crystal	symmetry	system	observed	method	remark	computed E_gap [eV]
Lu1 O3 Y1	#194	-	-	mBJ	-	5.25
Mg1 O2 Zn1	#166	uniaxial strain ∥ [0001]: +2.4%	Mg0.5Zn0.5O (alloy): band gap 4.5 eV (film, metastable solid solution)	PBE0@PBE	-	4.70
Cr1 Ni1 Pd1 Pt1	#65	-	-	AM05	-	0.00
Ba2SeS	P4/mmm	-	-	B3PW91	-	3.33
tin nitride	#159	uniaxial strain ∥ [1-100]: +2.4%	unstrained Sn3N4 (γ, spinel, Fd-3m): band gap 1.55 eV	DFT-PBEsol	-	0.18
lutetium fluoride	#164	-	-	GW (G0W0 from PBE)	doubtful	7.29
Au2 Cu1 Sn1	#25	-	-	vdW-DF-cx	-	0.00
Cd1 Mg3 O6 Zn2	#156	external pressure of 5 GPa	-	DFT-PBEsol	-	1.70